Compound & Space group & Functional & Crystal density [g/cm3] & Energy relative to competing phases [meV atom⁻¹] & Cohesive energy per atom [eV per atom] & DOS(EF) [per eV per atom] \\
\hline
TaZr2C2 & #12 & DFT-r2SCAN & 8.81 & 25 & 7.75 & 0.27 \\